Calculated properties

We ran SCAN on CsSrI3 (cesium strontium iodide) in Cmcm and found that its total magnetic moment per atom is 0.0 Bohr magnetons per atom.

We ran r2SCAN meta-GGA on CuTaTe3 in P2/m and found that its density is 7.71 g/cm^3, its cohesion energy is 3.99 eV per atom and its density of states at the Fermi energy is 0.359 per eV per atom.